Co2PdP (Cmcm, #63) | r2SCAN meta-GGA | unscreened free-carrier plasma energy ħω_p 3.82 eV | lowest bare plasma energy over all polarisations 3.60 eV | energy of the lowest-lying plasmon 20.91 eV | −Re(ε)/Im(ε) at a wavelength of 633 nm 0.08 | solar-weighted absorptance of an optically thick sample 43 % | visible transmittance T_vis at a film thickness of 10 nm 24 %
ScPTe (Pmmn, #59) | r²SCAN+rVV10 | ε_1 at 633 nm 4.3 | ε_2 at 633 nm 5.5
ScZr7 (Fm-3m, #225) | r2SCAN meta-GGA | small-sphere absorption in water over the 400–700 nm range 16 μm²/μm³ | small-sphere absorption in water over the 700–1350 nm range 4.8 μm²/μm³
SiP4H8 (P2_1/c, #14) | HSE06 hybrid DFT | calculated minimum direct energy gap 4.45 eV | calculated E_g^SOC 4.28 eV
KIn2Sn2Cl7 (Imm2) | r²SCAN+rVV10 | conduction-band density-of-states effective mass 4.2 m_0 | effective density of states in the conduction band at 300 K 2.2e+20 cm^-3 | energy separation between the two lowest conduction bands 0.02 eV | m_h* 0.70 m_0 | DOS effective mass m*_DOS (holes) 2.0 m_0 | effective density of states in the valence band at 300 K 6.9e+19 cm^-3
CuGaBrCl3 (P1, #1) | r²SCAN+rVV10 | conduction-band density-of-states effective mass 0.48 m_0 | effective density of states in the conduction band at 300 K 8.4e+18 cm^-3 | energy separation between the two lowest conduction bands 2.07 eV | m_h* 13 m_0 | DOS effective mass m*_DOS (holes) 15 m_0 | effective density of states in the valence band at 300 K 1.5e+21 cm^-3
BaFeCr2O8 (P-1, #2) | r²SCAN+U shifted to the HSE06 gap | zero-frequency electronic refractive index 2.28 | high-frequency relative permittivity 5.18 | n(589 nm) 1.62 | zero-frequency electronic birefringence Δn(0) 0.242 | optical anisotropy Δn (589 nm) 1.170 | optical absorption edge at 1 μm⁻¹ (direct transitions only) 1.63 eV
KLuSiS4 (P21) | r2SCAN meta-GGA | enthalpy of formation -1.59 eV per atom